Within r2SCAN-D4//rev-vdW-DF2, solid Cu2(C9H19N2O)2 (C9H19N2O has SMILES CCOC(=NC(C)C)[N-]C(C)C) (P21/c molecular crystal with 2 formula units in the primitive unit cell) (remark: the same calculation in rev-vdW-DF2 missed its lab check on differences between like compounds; melting and decomposition are ignored; this method overstates metal-organics' vapor pressures, on average over tenfold; a very soft mode may overstate the entropy and pressure) is found to have a log10 VP (Pa, 25 °C) of -3.3, a log10 VP (Pa, 100 °C) of 1.5, a log10 VP (Pa, 150 °C) of 3.7, a log10 VP (Pa, 200 °C) of 5.5 and a temperature at which the vapour pressure of the solid reaches 1 Torr of 386 K.
Within r2SCAN+rVV10//rev-vdW-DF2, Sn(C14H22N2) in the solid state (molecular crystal, space group Cmcm, 2 formula units per primitive cell) (remark: the same calculation in rev-vdW-DF2 missed its lab check on differences between like compounds; melting and decomposition are ignored) is found to have a log10 VP (Pa, 25 °C) of -4.6, a log10 VP (Pa, 100 °C) of -0.6, a log10 VP (Pa, 150 °C) of 1.3, a log10 VP (Pa, 200 °C) of 2.8 and a temperature at which the vapour pressure of the solid reaches 1 Torr of 450 K.
Co(C5H5)2 in the solid state (P21/c molecular solid, 2 f.u. in each primitive cell, hypothetical packing borrowed from the analogous iron compound) was studied in rev-vdW-DF2 (remark: this method missed its lab check on differences between like compounds; melting and decomposition are ignored; this method overstates metal-organics' vapor pressures, on average over tenfold; the crystal's vibrations may need more k-points; this functional's sublimation energies depend on the pseudopotentials), where its log10 VP (Pa, 0 °C) equals -0.3, its log10 VP (Pa, 25 °C) equals 0.9, its log10 VP (Pa, 50 °C) equals 2.0, its log10 VP (Pa, 100 °C) equals 3.6 and its temperature at which the vapour pressure of the solid reaches 1 Torr equals 327 K.
solid In(C9H11F6N2O)(Me)2 (C9H11F6N2O has SMILES CN(C)CCN=C(C=C([O-])C(F)(F)F)C(F)(F)F) (ordered model of a disordered molecular solid, P21/c symmetry, primitive-cell Z = 4) was studied in r2SCAN+rVV10//rev-vdW-DF2 (remark: the same calculation in rev-vdW-DF2 missed its lab check on differences between like compounds; melting and decomposition are ignored), where its log10 VP (Pa, 25 °C) equals -3.3, its log10 VP (Pa, 50 °C) equals -1.7, its log10 VP (Pa, 100 °C) equals 0.8, its log10 VP (Pa, 150 °C) equals 2.7 and its temperature at which the vapour pressure of the solid reaches 1 Torr equals 407 K.
solid Co(C6H10)(C5H5) (C6H10 has SMILES C=C(C)C(=C)C) (P21/c molecular crystal with 4 formula units in the primitive unit cell) was studied in rev-vdW-DF2 (remark: this method missed its lab check on differences between like compounds; melting and decomposition are ignored; this method overstates metal-organics' vapor pressures, on average over tenfold; a very soft mode may overstate the entropy and pressure; this functional's sublimation energies depend on the pseudopotentials), where its log10 VP (Pa, 0 °C) equals -0.2, its log10 VP (Pa, 25 °C) equals 1.1, its log10 VP (Pa, 50 °C) equals 2.2, its log10 VP (Pa, 100 °C) equals 4.0 and its temperature at which the vapour pressure of the solid reaches 1 Torr equals 320 K.
Within PBE0-D4//rev-vdW-DF2, Sc(C5H5)3 in the solid state (molecular crystal, space group P212121, 4 formula units per primitive cell, hypothetical packing copied from the Yb analogue) (remark: the same calculation in rev-vdW-DF2 missed its lab check on differences between like compounds; melting and decomposition are ignored; this method overstates metal-organics' vapor pressures, on average over tenfold) is found to have a log10 VP (Pa, 25 °C) of -1.6, a log10 VP (Pa, 125 °C) of 2.7, a log10 VP (Pa, 175 °C) of 4.1, a log10 VP (Pa, 225 °C) of 5.2 and a temperature at which the vapour pressure of the solid reaches 1 Torr of 382 K.
Within rev-vdW-DF2, solid Ga(acac)3 (molecular crystal, space group P21/c, 4 formula units per primitive cell, hypothetical packing copied from the Al analogue) (remark: this method missed its lab check on differences between like compounds; melting and decomposition are ignored; this method overstates metal-organics' vapor pressures, on average over tenfold; a very soft mode may overstate the entropy and pressure; this functional's sublimation energies depend on the pseudopotentials) is found to have a log10 VP (Pa, 25 °C) of -3.4, a log10 VP (Pa, 75 °C) of 0.1, a log10 VP (Pa, 125 °C) of 2.6, a log10 VP (Pa, 175 °C) of 4.6 and a temperature at which the vapour pressure of the solid reaches 1 Torr of 387 K.
Within r2SCAN-D4//rev-vdW-DF2, solid C2H8Br2Si2 (SMILES Br[SiH2]CC[SiH2]Br) (molecular crystal, space group Pbca, 4 formula units per primitive cell) (remark: the same calculation in rev-vdW-DF2 missed its lab check on differences between like compounds; melting and decomposition are ignored) is found to have a log10 VP (Pa, -25 °C) of 1.5, a log10 VP (Pa, 25 °C) of 3.9, a log10 VP (Pa, 75 °C) of 5.6 and a temperature at which the vapour pressure of the solid reaches 1 Torr of 260 K.
Within r2SCAN-D4//rev-vdW-DF2, Ru(C6H4F3S)(C5H5) in the solid state (P-1 molecular crystal with 2 formula units in the primitive unit cell) (remark: the same calculation in rev-vdW-DF2 missed its lab check on differences between like compounds; melting and decomposition are ignored; this method overstates metal-organics' vapor pressures, on average over tenfold) is found to have a log10 VP (Pa, 25 °C) of 1.6, a log10 VP (Pa, 75 °C) of 3.7, a log10 VP (Pa, 125 °C) of 5.2 and a temperature at which the vapour pressure of the solid reaches 1 Torr of 309 K.
solid C9H27PSi3 (SMILES C[Si](C)(C)P([Si](C)(C)C)[Si](C)(C)C) (P21/c molecular crystal with 4 formula units in the primitive unit cell) was studied in rev-vdW-DF2 (remark: this method missed its lab check on differences between like compounds; melting and decomposition are ignored; this functional's sublimation energies depend on the pseudopotentials), where its log10 VP (Pa, 25 °C) equals -0.4, its log10 VP (Pa, 75 °C) equals 1.9, its log10 VP (Pa, 125 °C) equals 3.6 and its temperature at which the vapour pressure of the solid reaches 1 Torr equals 354 K.
Within r2SCAN-D4//rev-vdW-DF2, solid Zr(C5H4Me)2Cl2 (molecular crystal, space group Pnma, 4 formula units per primitive cell, hypothetical packing copied from the Hf analogue) (remark: the same calculation in rev-vdW-DF2 missed its lab check on differences between like compounds; melting and decomposition are ignored; this method overstates metal-organics' vapor pressures, on average over tenfold) is found to have a log10 VP (Pa, 25 °C) of -1.4, a log10 VP (Pa, 100 °C) of 2.1, a log10 VP (Pa, 150 °C) of 3.8, a log10 VP (Pa, 200 °C) of 5.1 and a temperature at which the vapour pressure of the solid reaches 1 Torr of 373 K.
solid Cu(tfac)2 (molecular crystal in the P-1 structure, primitive cell of 1 formula unit) was studied in r2SCAN-D4//rev-vdW-DF2 (remark: the same calculation in rev-vdW-DF2 missed its lab check on differences between like compounds; melting and decomposition are ignored; this method overstates metal-organics' vapor pressures, on average over tenfold; a very soft mode may overstate the entropy and pressure), where its log10 VP (Pa, 25 °C) equals -3.1, its log10 VP (Pa, 75 °C) equals 0.0, its log10 VP (Pa, 125 °C) equals 2.3, its log10 VP (Pa, 175 °C) equals 4.0 and its temperature at which the vapour pressure of the solid reaches 1 Torr equals 394 K.
Within PBE0-D4//rev-vdW-DF2, BBr3 in the solid state (P63/m molecular crystal with 2 formula units in the primitive unit cell) (remark: the same calculation in rev-vdW-DF2 missed its lab check on differences between like compounds; melting and decomposition are ignored; the crystal's vibrations may need more k-points) is found to have a log10 VP (Pa, -100 °C) of -2.3, a log10 VP (Pa, -50 °C) of 1.2, a log10 VP (Pa, 0 °C) of 3.3, a log10 VP (Pa, 25 °C) of 4.1 and a temperature at which the vapour pressure of the solid reaches 1 Torr of 243 K.
solid C6H20N4Si (SMILES CN(C)N[Si](C)(C)NN(C)C) (molecular crystal, space group P-1, 2 formula units per primitive cell) was studied in PBE0-D4//rev-vdW-DF2 (remark: the same calculation in rev-vdW-DF2 missed its lab check on differences between like compounds; melting and decomposition are ignored; a very soft mode may overstate the entropy and pressure), where its log10 VP (Pa, -25 °C) equals 2.0, its log10 VP (Pa, 25 °C) equals 4.7, its log10 VP (Pa, 75 °C) equals 6.6 and its temperature at which the vapour pressure of the solid reaches 1 Torr equals 249 K.
Within rev-vdW-DF2, solid C8H18Ge2 (SMILES [CH3][Ge]([CH3])([CH3])[C]#[C][Ge]([CH3])([CH3])[CH3]) (P21/c molecular solid, 2 f.u. in each primitive cell, hypothetical packing borrowed from the analogous silicon compound) (remark: this method missed its lab check on differences between like compounds; melting and decomposition are ignored; a very soft mode may overstate the entropy and pressure; this functional's sublimation energies depend on the pseudopotentials) is found to have a log10 VP (Pa, -50 °C) of -1.4, a log10 VP (Pa, 0 °C) of 1.9, a log10 VP (Pa, 25 °C) of 3.1, a log10 VP (Pa, 50 °C) of 4.1 and a temperature at which the vapour pressure of the solid reaches 1 Torr of 278 K.
solid Ru(tfac)2(CO)2 (molecular crystal, space group P-1, 2 formula units per primitive cell, an ordered model of a disordered crystal) was studied in rev-vdW-DF2 (remark: this method missed its lab check on differences between like compounds; melting and decomposition are ignored; this method overstates metal-organics' vapor pressures, on average over tenfold; this functional's sublimation energies depend on the pseudopotentials), where its log10 VP (Pa, 0 °C) equals -1.3, its log10 VP (Pa, 25 °C) equals 0.3, its log10 VP (Pa, 50 °C) equals 1.7, its log10 VP (Pa, 100 °C) equals 3.8 and its temperature at which the vapour pressure of the solid reaches 1 Torr equals 333 K.
Within PBE0-D4//rev-vdW-DF2, W(C2HF6P)(CO)5 (solid, SMILES for C2HF6P: FC(F)(F)PC(F)(F)F) (P-1 molecular crystal with 2 formula units in the primitive unit cell) (remark: the same calculation in rev-vdW-DF2 missed its lab check on differences between like compounds; melting and decomposition are ignored; this method overstates metal-organics' vapor pressures, on average over tenfold; a very soft mode may overstate the entropy and pressure) is found to have a log10 VP (Pa, -50 °C) of -1.4, a log10 VP (Pa, 0 °C) of 2.2, a log10 VP (Pa, 25 °C) of 3.5, a log10 VP (Pa, 50 °C) of 4.6 and a temperature at which the vapour pressure of the solid reaches 1 Torr of 272 K.
Within r2SCAN-D4//rev-vdW-DF2, solid Mo(C8H10)(CO)3 (C8H10 has SMILES Cc1cccc(C)c1) (P21/m molecular solid, 2 f.u. in each primitive cell, hypothetical packing borrowed from the analogous chromium compound) (remark: the same calculation in rev-vdW-DF2 missed its lab check on differences between like compounds; melting and decomposition are ignored; this method overstates metal-organics' vapor pressures, on average over tenfold) is found to have a log10 VP (Pa, 25 °C) of -1.5, a log10 VP (Pa, 75 °C) of 1.0, a log10 VP (Pa, 125 °C) of 2.8, a log10 VP (Pa, 175 °C) of 4.3 and a temperature at which the vapour pressure of the solid reaches 1 Torr of 377 K.
solid Ti(C5H4SiMe3)(C7H7) (C5H4SiMe3 has SMILES C[Si](C)(C)c1cc[cH-]c1, C7H7 has SMILES C1=CC=C[CH-]C=C1) (P21/c molecular solid, 4 f.u. in each primitive cell, hypothetical packing borrowed from the analogous zirconium compound) was studied in r2SCAN-D4//rev-vdW-DF2 (remark: the same calculation in rev-vdW-DF2 missed its lab check on differences between like compounds; melting and decomposition are ignored; this method overstates metal-organics' vapor pressures, on average over tenfold), where its log10 VP (Pa, 25 °C) equals 0.2, its log10 VP (Pa, 75 °C) equals 2.5, its log10 VP (Pa, 125 °C) equals 4.2, its log10 VP (Pa, 175 °C) equals 5.6 and its temperature at which the vapour pressure of the solid reaches 1 Torr equals 339 K.
Within r2SCAN-D4//rev-vdW-DF2, solid Ga2(C2H7N2)2(Me)4 (C2H7N2 has SMILES CN(C)[NH-]) (molecular crystal in the P-1 structure, primitive cell of 1 formula unit) (remark: the same calculation in rev-vdW-DF2 missed its lab check on differences between like compounds; melting and decomposition are ignored; this method overstates metal-organics' vapor pressures, on average over tenfold) is found to have a log10 VP (Pa, 25 °C) of 0.5, a log10 VP (Pa, 75 °C) of 2.9, a log10 VP (Pa, 125 °C) of 4.6 and a temperature at which the vapour pressure of the solid reaches 1 Torr of 331 K.
solid Ta4Cl16F4 (molecular crystal, space group I-4, 1 formula unit per primitive cell) was studied in r2SCAN+rVV10//rev-vdW-DF2 (remark: the same calculation in rev-vdW-DF2 missed its lab check on differences between like compounds; melting and decomposition are ignored), where its log10 VP (Pa, 25 °C) equals -2.3, its log10 VP (Pa, 50 °C) equals -1.0, its log10 VP (Pa, 100 °C) equals 1.1, its log10 VP (Pa, 150 °C) equals 2.7 and its temperature at which the vapour pressure of the solid reaches 1 Torr equals 402 K.
Within rev-vdW-DF2, solid Hf(C5H5)2(CH3Se)2 (CH3Se has SMILES C[Se-]) (crystalline molecular solid of P41212 symmetry, 4 formula units per primitive unit cell) (remark: this method missed its lab check on differences between like compounds; melting and decomposition are ignored; this method overstates metal-organics' vapor pressures, on average over tenfold; this functional's sublimation energies depend on the pseudopotentials) is found to have a log10 VP (Pa, 25 °C) of -5.7, a log10 VP (Pa, 150 °C) of 0.6, a log10 VP (Pa, 200 °C) of 2.2, a log10 VP (Pa, 250 °C) of 3.5 and a temperature at which the vapour pressure of the solid reaches 1 Torr of 470 K.
Within PBE0-D4//rev-vdW-DF2, solid C8H18Si2 (SMILES C[Si](C)(C)C#C[Si](C)(C)C) (P21/c molecular crystal with 2 formula units in the primitive unit cell) (remark: the same calculation in rev-vdW-DF2 missed its lab check on differences between like compounds; melting and decomposition are ignored; a very soft mode may overstate the entropy and pressure) is found to have a log10 VP (Pa, -25 °C) of 1.2, a log10 VP (Pa, 25 °C) of 3.7, a log10 VP (Pa, 75 °C) of 5.4 and a temperature at which the vapour pressure of the solid reaches 1 Torr of 265 K.
Within PBE0-D4//rev-vdW-DF2, solid As4O6 (SMILES O1[As]2O[As]3O[As]1O[As](O2)O3) (molecular crystal, space group Fd-3m, 2 formula units per primitive cell) (remark: the same calculation in rev-vdW-DF2 missed its lab check on differences between like compounds; melting and decomposition are ignored) is found to have a log10 VP (Pa, 25 °C) of -9.8, a log10 VP (Pa, 175 °C) of -1.6, a log10 VP (Pa, 225 °C) of 0.1, a log10 VP (Pa, 275 °C) of 1.4 and a temperature at which the vapour pressure of the solid reaches 1 Torr of 582 K.
Within r2SCAN-D4//rev-vdW-DF2, solid C4H9F3Si (SMILES C[Si](C)(C)C(F)(F)F) (P21/m molecular crystal with 2 formula units in the primitive unit cell) (remark: the same calculation in rev-vdW-DF2 missed its lab check on differences between like compounds; melting and decomposition are ignored) is found to have a log10 VP (Pa, -100 °C) of -0.1, a log10 VP (Pa, -50 °C) of 3.2, a log10 VP (Pa, 0 °C) of 5.2, a log10 VP (Pa, 25 °C) of 5.9 and a temperature at which the vapour pressure of the solid reaches 1 Torr of 204 K.
Within r2SCAN-D4//rev-vdW-DF2, solid Al2(C5H10N)2H4 (C5H10N has SMILES C1CC[N-]CC1) (P21/c molecular crystal with 2 formula units in the primitive unit cell) (remark: the same calculation in rev-vdW-DF2 missed its lab check on differences between like compounds; melting and decomposition are ignored; this method overstates metal-organics' vapor pressures, on average over tenfold; a very soft mode may overstate the entropy and pressure) is found to have a log10 VP (Pa, 25 °C) of 0.2, a log10 VP (Pa, 75 °C) of 2.5, a log10 VP (Pa, 125 °C) of 4.1, a log10 VP (Pa, 175 °C) of 5.5 and a temperature at which the vapour pressure of the solid reaches 1 Torr of 340 K.
Within rev-vdW-DF2, solid W(C8H10)(CO)3 (C8H10 has SMILES Cc1cccc(C)c1) (P21/m molecular solid, 2 f.u. in each primitive cell, hypothetical packing borrowed from the analogous chromium compound) (remark: this method missed its lab check on differences between like compounds; melting and decomposition are ignored; this method overstates metal-organics' vapor pressures, on average over tenfold; this functional's sublimation energies depend on the pseudopotentials) is found to have a log10 VP (Pa, 25 °C) of -3.1, a log10 VP (Pa, 100 °C) of 0.7, a log10 VP (Pa, 150 °C) of 2.5, a log10 VP (Pa, 200 °C) of 3.9 and a temperature at which the vapour pressure of the solid reaches 1 Torr of 412 K.
Within r2SCAN+rVV10//rev-vdW-DF2, solid Zn2(C6H12NS2)4 (C6H12NS2 has SMILES CCN(C(=S)[S-])C(C)C) (P21/c molecular crystal with 2 formula units in the primitive unit cell) (remark: the same calculation in rev-vdW-DF2 missed its lab check on differences between like compounds; melting and decomposition are ignored) is found to have a log10 VP (Pa, 25 °C) of -10.1, a log10 VP (Pa, 175 °C) of -0.5, a log10 VP (Pa, 225 °C) of 1.4, a log10 VP (Pa, 275 °C) of 3.0 and a temperature at which the vapour pressure of the solid reaches 1 Torr of 520 K.
solid In(iPr-amd)3 (molecular crystal, space group R3, 1 formula unit per primitive cell, an ordered model of a disordered crystal) was studied in r2SCAN+rVV10//rev-vdW-DF2 (remark: the same calculation in rev-vdW-DF2 missed its lab check on differences between like compounds; melting and decomposition are ignored), where its log10 VP (Pa, 25 °C) equals -6.1, its log10 VP (Pa, 125 °C) equals 0.0, its log10 VP (Pa, 175 °C) equals 2.0, its log10 VP (Pa, 225 °C) equals 3.7 and its temperature at which the vapour pressure of the solid reaches 1 Torr equals 450 K.
Within r2SCAN+rVV10//rev-vdW-DF2, solid Sn(S2CNEt2)2(Me)2 (C2/c molecular crystal with 6 formula units in the primitive unit cell) (remark: the same calculation in rev-vdW-DF2 missed its lab check on differences between like compounds; melting and decomposition are ignored) is found to have a log10 VP (Pa, 25 °C) of -7.2, a log10 VP (Pa, 150 °C) of 0.3, a log10 VP (Pa, 200 °C) of 2.1, a log10 VP (Pa, 250 °C) of 3.6 and a temperature at which the vapour pressure of the solid reaches 1 Torr of 473 K.
solid Zn(C8H16NS2)2 (C8H16NS2 has SMILES CCCN(C(=S)[S-])C(C)CC) (ordered model of a disordered molecular solid, P21/c symmetry, primitive-cell Z = 4) was studied in r2SCAN+rVV10//rev-vdW-DF2 (remark: the same calculation in rev-vdW-DF2 missed its lab check on differences between like compounds; melting and decomposition are ignored), where its log10 VP (Pa, 25 °C) equals -10.0, its log10 VP (Pa, 175 °C) equals 0.2, its log10 VP (Pa, 225 °C) equals 2.2, its log10 VP (Pa, 275 °C) equals 3.8 and its temperature at which the vapour pressure of the solid reaches 1 Torr equals 496 K.
solid Co(C14H24N2)(C5H5) (C14H24N2 has SMILES C(C=NC1CCCCC1)=NC1CCCCC1) (P-1 molecular crystal with 2 formula units in the primitive unit cell) was studied in r2SCAN+rVV10//rev-vdW-DF2 (remark: the same calculation in rev-vdW-DF2 missed its lab check on differences between like compounds; melting and decomposition are ignored), where its log10 VP (Pa, 25 °C) equals -6.8, its log10 VP (Pa, 150 °C) equals 0.3, its log10 VP (Pa, 200 °C) equals 2.0, its log10 VP (Pa, 250 °C) equals 3.4 and its temperature at which the vapour pressure of the solid reaches 1 Torr equals 476 K.